First-principles data

When Ag1 Ba2 Ca1 Sr1 (P4/mmm) is calculated with r²SCAN, the phonon-limited in-plane resistivity ρab at 300 K is 41.99 μΩ cm, the phonon-limited electrical resistivity ρc at 300 K is 50.12 μΩ cm, the electron-phonon coupling strength λ is 0.200 and the 300 K electron mean free path is 9.802 nm.